DFT (PBE) predicts that cubic Mn2O7Ta2 (Fd-3m, no. 227) (remark: not the ground state) has a maximum atom-resolved spin moment of 4.960 μB. hybrid DFT (HSE06) gives a 2D sheet of Cl6FeSc a maximum atom-resolved spin moment of 4.078 μB. DFT (PBEsol) predicts that monoclinic AgCrHfS4 (P2/m, no. 10) has a maximum atom-resolved spin moment of 2.761 μB. DFT (PBEsol) predicts that tetragonal perovskite O3PbV has a maximum atom-resolved spin moment of 0.889 μB.